Calculations on tetragonal TaVS$_8$ [P422] with DFT (PBE) yield a density of 4.444 g/cc, a mean nearest-neighbour distance of 2.258 Å, a lattice constant a of 5.471 Å, a cell parameter along the c axis of 6.096 Å and an average distance from the V site to its 8 nearest neighbors of 2.489 Å.

With DFT (PBE), we obtain for rhombohedral TiYSc$_2$O$_6$ [R32] (at p = 5 GPa) a lattice constant a of 5.510 Å, a cell parameter along the c axis of 13.66 Å, a density of 4.474 g/cc, a mean nearest-neighbour distance of 2.014 Å, a shortest center-to-vertex distance in the Sc coordination polyhedron of 2.044 Å and a distance from scandium to the furthest atom in its first coordination sphere of 2.124 Å.